Within r²SCAN, Pt<sub>2</sub>Ni<sub>3</sub>Fe<sub>3</sub> in No. 47 is found to have a magnitude of m<sub>s</sub>(Ni) with SOC of 0.86 Bohr magnetons, a magnitude of m<sub>s</sub>(Pt) with SOC of 0.38 Bohr magnetons and a total spin magnetic moment with spin-orbit coupling of 12.39 μB per formula unit.
Within r²SCAN, Ca6Ag5 in Immm is found to have an absorptive part of the interband relative permittivity at 0.5 eV of 89, an absorptive part of the interband relative permittivity at 0.75 eV of 42, an absorptive part of the interband relative permittivity at 1 eV of 18, an absorptive part of the interband relative permittivity at 1.25 eV of 11, an absorptive part of the interband relative permittivity at 1.5 eV of 7.4 and an absorptive part of the interband relative permittivity at 2 eV of 6.1.
Within r²SCAN, BeS in P63mc is found to have a 3p-projected electron count per S site in the occupied bands of 4.5 and a band center ε_3p − E<sub>VBM</sub> of occupied S states of -2.74 eV.
C<sub>12</sub>H<sub>26</sub>Cl<sub>2</sub>N<sub>2</sub>O<sub>2</sub> in No. 2 was studied in r2SCAN+rVV10, where its 2p-projected electron count per C site in the occupied bands equals 2.9, its band center ε_2p − E<sub>VBM</sub> of occupied C states equals -4.27 eV, its 1s-projected electron count per H site in the occupied bands equals 0.6, its band center ε_1s − E<sub>VBM</sub> of occupied H states equals -4.82 eV, its 2p-projected electron count per O site in the occupied bands equals 4.8 and its band center ε_2p − E<sub>VBM</sub> of occupied O states equals -3.13 eV.
BaAg2SiTe3S in Cm was studied in HSE, where its calculated energy band gap equals 1.27 eV.
Re<sub>3</sub>MgLa<sub>5</sub>O<sub>16</sub> in No. 2 was studied in r²SCAN, where its m*<sub>DOS</sub> (electrons) equals 15 mₑ, its effective density of states at the conduction band edge at 300 K equals 1.5e+21 per cm³, its energy separation to the next conduction band of the same spin equals 0.00 eV, its hole effective mass equals 24 mₑ, its m<sub>h</sub>* (DOS) equals 8.7 mₑ and its valence band effective density of states N<sub>v</sub> at 300 K equals 6.4e+20 per cm³.
RhNiScY in No. 216 was studied in r²SCAN, where its absorptive part of the interband relative permittivity at 0.5 eV equals 49, its absorptive part of the interband relative permittivity at 0.75 eV equals 33, its absorptive part of the interband relative permittivity at 1 eV equals 19, its absorptive part of the interband relative permittivity at 1.25 eV equals 13, its absorptive part of the interband relative permittivity at 1.5 eV equals 9.8 and its absorptive part of the interband relative permittivity at 2 eV equals 9.3.
ordered LaCo<sub>2</sub>Ga<sub>0.5</sub>Al<sub>0.5</sub> in No. 164 was studied in r²SCAN, where its calculated energy band gap equals 0.00 eV.